DFT results

At the r²SCAN level, LaSe2 (P2_1/c) shows a V/N of 26.4 Å^3/atom. According to r²SCAN, W incorporated on the Hf sublattice (W_Hf) (site 1 of 2) in CaHf3Pd12 (P4/mmm) (1 in 6) has a lattice constant a of 3.988 Å, a lattice constant c of 16.07 Å, an average bond length at the dopant site (12 nearest neighbors) of 2.769 Å and a change in average atomic volume of -0.693 %. According to HSE06, Cs2MnBr6 (Fm-3m) has a V/N of 36.2 Å^3/atom. According to r2SCAN+D3(BJ)-ATM, the (001) face of ScPdIn2 (Cmcm) (3.6 Å film) has a WF of 3.92 eV.